Calculated properties

(2,4-dimethylpentadienyl)(ethylcyclopentadienyl)ruthenium adsorbed on bare β-Mo2N(001) (molecularly adsorbed at 0.69 per nm²) was studied in r2SCAN+rVV10 (remark: partly dissociated, with a bond stretched by over 18%; the surface is metastable, as it has a lower form), where its net Bader charge on the adsorbate equals -1.66 e and its work function change on adsorption equals -0.46 eV.
a regular Si-Si bond with added H and F near the interface of nitrided SiO2 on Si(001) (1.2 Å from interface 1 on the Si side) was studied in DFT (r2SCAN) (remark: one site in one model; shallow levels aren't counted), where its stable charge across the gap of Si equals 0.00 e.
Within DFT (r2SCAN), a N_As-Ga_As pair in gallium(III) arsenide (charge -2, Cs symmetry, local vibrational mode: the highest of 3) is found to have a share of the mode's kinetic energy (on the defect's N) of 0.94, a share of the mode's kinetic energy (on a Ga 2.04 Å from the defect's N) of 0.03 and an angle of the motion from a ⟨111⟩ direction (for the defect's N) of 7 degrees.
Within hybrid DFT (HSE06), a N_i-Fe_Ga pair in gallium(III) nitride (ground-state structure at each charge state q) (remark: not checked against measurements) is found to have a transition level above the valence band top at a hydrostatic volume change of -1.5% (0/-1) of 2.561 eV, a transition level above the valence band top at a hydrostatic volume change of +1.5% (0/-1) of 2.574 eV, a transition level above the valence band top at -2% biaxial strain in the (001) plane (0/-1) of 2.770 eV, a transition level above the valence band top at +2% biaxial strain in the (001) plane (0/-1) of 2.252 eV, a transition level above the valence band top at -1% strain under uniaxial stress along [100] in the most favourable orientation (0/-1) of 2.579 eV and a transition level above the valence band top at +1% strain under uniaxial stress along [100] in the most favourable orientation (0/-1) of 2.481 eV.
Within ωB97M-V/SMD//B3LYP-D4, the second intermediate in the aqueous cleavage of the Si-O bond of Si(CH3)2-O in the ring Si(CH3)2O(SiH2O) (a cluster model of a low-k organosilicate) by H3PO4 (3 further explicit waters, etchant at 1 mol/L, associative path; at this point: adduct) is found to have a Si-O Wiberg bond order (bond to the leaving group) of 0.49, an intrinsic atomic orbital charge on the central Si of 1.66 e and an intrinsic atomic orbital charge on the leaving O of -0.83 e.
Within DD-PBE0 on HSE06 geometries, a H_i-Ge_Al pair in aluminum nitride (charge +1, spin 1/2, about Cs symmetry, nucleus: H with 3 Al at 1.93 to 1.99 Å and 3 N at 2.10 to 2.16 Å, part of the defect and with the most spin) (remark: this charge is never the stable one) is found to have an isotropic ¹H hyperfine coupling a of 1169 MHz, an axial ¹H hyperfine coupling b (A∥ = a + 2b) of -0.81 MHz and a net spin on the atom (in its Voronoi cell) of 0.544 electrons.
An O_i-Sc_Si pair in 4H-silicon carbide (4H polytype, charge +1, spin 1, on the quasi-cubic site of Si, about C1 symmetry, nucleus: Si with 4 C at 1.83 to 1.88 Å, 1.83 Å from the atom with the most spin, mean of 2 alike) was studied in PBEsol on HSE06 geometries (remark: the ground state is unsure; the isotropic part lacks core polarization), where its isotropic ²⁹Si hyperfine coupling a equals 7.73 MHz and its axial ²⁹Si hyperfine coupling b (A∥ = a + 2b) equals -0.01 MHz.
substitutional N_O near the interface of SiO2 on a Si3N4 substrate (0.3 Å deep in the a-SiO2 layer measured from interface 2, bonded to 2 Si) was studied in HISS (remark: one site in one model; shallow levels aren't counted), where its stable charge with the Fermi level at the VBM of amorphous Si3N4 equals 0.00 e and its stable charge with the Fermi level at the CBM of amorphous Si3N4 equals -1 e.
Within DFT (r2SCAN), yttrium diffusion via vacancies in AlTa2C in P63/mmc, no. 194 (starting from Y_Al + V_Al, lowest-energy pair with Y moved to the Ta site) is found to have a magnetic moment of Y (at the transition state) of 0 μB, a relaxation volume (at the transition state) of 13.3 Å³, a shortest Y-Ta distance (at the transition state) of 2.90 Å and a shortest Y-Al distance (at the transition state) of 3.01 Å.
Within PBEsol + Landauer transport, Mg at the Σ9 (221)[1-10] symmetric tilt grain boundary in fcc Ir (substituting for Ir, 1.13 solute atoms per nm²) (remark: the same calculation in r2SCAN missed its lab check on pure metals' clean boundaries; may not be converged) is found to have a specific resistance added to the clean boundary's of 0.079 fΩ m², a specific resistance of 0.689 fΩ m², a mean electron reflection probability of 57.6 % and a Landauer conductance per area of 0.8370 ×10¹⁵ S/m².
Pd migration by the vacancy mechanism in NbB2 in P6/mmm (on Nb's site, paired with a vacancy of Nb) was studied in RPBE on r2SCAN geometries (remark: the same calculation in r2SCAN missed its lab check; an upper bound), where its activation energy of diffusion at a fixed vacancy concentration equals 4.70 eV.
Within r2SCAN+rVV10, the etch step (*N)2(*NH)Si(NH2) + HF(g) + HF(g) → (*N)(*NH)SiF(NH2) + *NH + HF(g) (HF breaking the Si-N back bond (to *N), with a second HF as the proton's relay) on NH2/NH-terminated β-Si3N4(0001) (6.0 and 6.0 nm⁻², respectively) (simulation cell with a 1.50 nm² cross-section parallel to the surface) (remark: not checked against measurements; a proton is already shared or passed in the adsorbed state) is found to have a co-adsorption energy of both molecules before reaction (negative if bound) of -1.64 eV.
W replacing Si at the coincidence-lattice interface between Ru(0001) and Si-terminated CoSi2(111) (one solute per 0.86 nm² of interface, lattice-matched at 7:13 surface cells with a 5.2° twist, mismatch strain of 2% and 2% taken up by Ru) was studied in DFT (PBEsol) (remark: the same calculation in r2SCAN missed its lab check; an idealized interface, with no sites tried inside the Ru; the conductor would break within itself first), where its Rice-Wang change in the work of separation per solute atom (negative if embrittling) (solute on the CoSi2 fracture surface) equals -0.28 eV.
A Ga atom (with a share of the trapped electrons; neighbours O at 1.86, 1.90 and 1.93 Å; nearest metal In at 2.69 Å; 4.2 Å from the defect) at an O vacancy holding one H (charge -1; as H on metal; the missing O was bonded to 1 In, 1 Ga and 2 Zn; nearest metals Zn at 1.8 Å, Zn at 1.9 Å, Ga at 2.1 Å, In at 2.4 Å and In at 3.4 Å) in amorphous 2:3:1 indium-gallium-zinc oxide was studied in r2SCAN ΔSCF (remark: not checked against measurements; a learned potential made the glass; metals trap two of the electrons, and in HSE06 such forms are almost never as stable as charge +1; without the cell's charged background, about 0.2 eV higher per unit of positive charge), where its core-level Ga 2p binding-energy shift (relative to its element's mean in the defect-free film) equals -0.61 eV.
The ligand transfer F* + CH3OH → OCH3* + HF, which hands OCH3 to a top Li atom (originally bonded to 5 F) on LiF(100) (1.18 nm² cell) was studied in RPBE//r2SCAN+rVV10 (remark: r2SCAN+rVV10 missed its lab check on barriers; a higher saddle may lie on the way; a lower path may exist; the saddle may be that of another motion), where its activation barrier (from the adsorbed state) equals 1.60 eV, its transition-state energy (relative to the separated reactants) equals 1.58 eV and its reverse barrier (from the adsorbed products) equals 0.45 eV.
an O vacancy with added N near the interface of amorphous HfO2 on amorphous In2O3 (5.4 Å into the amorphous HfO2 from interface 1) was studied in DFT (r2SCAN) (remark: one site in one model; shallow levels aren't counted; the passivant doesn't stay bonded at the defect; the defect moves or rebonds away from this site; a nearby site is lower; a lower state of another sort isn't counted; includes a wider rearrangement of the stack; a more oxidized form may be more stable), where its stable charge with the Fermi level at the VBM of amorphous In2O3 equals 5 e.
Within DFT (LDA), layered hexagonal (held flat) AlN with Li on 8.33% of the cation sites and V on 8.33% of the cation sites (stress-free, one quasi-random Al40Li4V4N48 cell) (remark: not checked against measurements; a structure has almost no gap, so the k-mesh may be too coarse) is found to have an energy relative to the wurtzite phase of 33.3 meV per formula unit.
The 10 non-hydroxyl O atoms (those within 4 Å of the defect) at interstitial H (charge -1; as a hydroxyl; nearest metals Zn at 2.1 Å, Zn at 2.3 Å, Zn at 2.4 Å, In at 2.5 Å and In at 2.7 Å) in amorphous 2:1:3 indium-gallium-zinc oxide was studied in DFT (r2SCAN) (remark: not checked against measurements; a learned potential made the glass; the structure isn't a minimum in HSE06; metals trap two of the electrons, and in HSE06 such forms are almost never as stable as charge +1; includes a lasting rearrangement of the glass; without the cell's charged background, about 0.2 eV higher per unit of positive charge), where its mean initial-state O 1s binding-energy shift (relative to the same atoms without the defect) equals -0.04 eV.
the short-circuited TiN(111)/Pca2_1-HfO2(001)/TiN(111) heterostructure with each electrode terminated by its Ti plane (10 cation layers, rock-salt TiN strained to match the film, abrupt interfaces, single domain, polarization referenced to cubic fluorite) was studied in r2SCAN+rVV10 (remark: not checked against measurements), where its out-of-plane polarization in the film's middle as a share of the bulk's equals 101 %.
An O atom (of a hydroxyl; neighbours Ga at 1.93 Å (which has 5 O), Zn at 1.98 Å (4 O), Zn at 2.31 Å (5 O); H at 0.972 Å; 0.97 Å from the defect) at interstitial H (charge -1; as a hydroxyl; nearest metals Zn at 2.4 Å, Ga at 2.4 Å, Zn at 2.4 Å, Zn at 2.6 Å and Ga at 3.2 Å) in amorphous Ga-Zn-O with Ga:Zn = 1:1 was studied in LAK ΔSCF on r2SCAN geometries (remark: a learned potential made the glass; metals trap two of the electrons; includes a lasting rearrangement of the glass; without the cell's charged background, about 0.2 eV higher per unit of positive charge), where its core-level O 1s binding-energy shift (relative to its element's mean in the defect-free film) equals 1.75 eV.
Within DFT (r2SCAN), the point defect Au_In in indium(III) phosphide (ground-state structure at each charge state q) (remark: the spin is unsure) is found to have a relaxation volume (charge 0) of -8.5 Å³, a slope of the formation energy with tensile biaxial strain in the (001) plane (charge 0, minimum over orientations) of -1 meV/%, a slope of the formation energy with tensile biaxial strain in the (001) plane (charge 0, maximum over orientations) of 50 meV/%, a slope of the formation energy with tensile strain under uniaxial stress along [110] (charge 0, minimum over orientations) of -32 meV/% and a slope of the formation energy with tensile strain under uniaxial stress along [110] (charge 0, maximum over orientations) of 31 meV/%.
a near-interface Ge dangling bond with two Si and one Ge back-bonds at SiO2 on strain-relaxed Si0.25Ge0.75(001) (0.9 Å into the Si0.25Ge0.75 from interface 1, total charge 0, reaction: Ge-H → bare Ge + H on a nearby anion) was studied in r2SCAN + transition-state theory with a kT/h prefactor (remark: one path at one site in one model; the same calculation in HSE06 missed its lab check), where its log10 of the zero-point-corrected forward rate per second (at 125 °C) equals -12.5 and its log10 of the zero-point-corrected forward rate per second (at 400 °C) equals -1.9.
Within DD-PBE0 on HSE06 geometries, a Va_B-Mg_B pair in zinc blende boron nitride (charge -1, spin 1/2, about C1 symmetry, nucleus: N with 3 B at 1.51 to 1.53 Å, with the most spin) (remark: the ground state is unsure) is found to have an isotropic ¹⁴N hyperfine coupling a of 43.1 MHz, an axial ¹⁴N hyperfine coupling b (A∥ = a + 2b) of 31.8 MHz, a quadrupole coupling eQVzz/h of ¹⁴N of 2.11 MHz and a net spin on the atom (in its Voronoi cell) of 0.593 electrons.
A Zr_Al-C_Al pair in alpha-aluminum oxide in R-3c, no. 167 (ground-state structure at each charge state q) was studied in hybrid DFT (HSE06) (remark: not checked against measurements), where its lowest principal value of the elastic dipole (positive if it expands the crystal) (charge +2, Fermi level at the valence band top) equals 14.2 eV, its middle principal value of the elastic dipole (positive if it expands the crystal) (charge +2, Fermi level at the valence band top) equals 14.2 eV and its highest principal value of the elastic dipole (positive if it expands the crystal) (charge +2, Fermi level at the valence band top) equals 36.1 eV.